RuTiScLiO$_{6}$ (P2$_{1}$, No. 4) / N12 (remark: doubtful: it includes the strain energy of another functional's geometry) / energy of mixing from LiScTi2O6 and LiScRu2O6 in the Pmc21 structure 30.79 meV/atom